First-principles data

Cu2ScAlO4 (space group P-6m2), +1.5% biaxial strain in the (11-20) plane by MACE-MPA-0 (machine-learned potential) => V/N 12 Å³/atom
TaWMo2 (space group P2/m) by RPBE => V/N 17 Å³/atom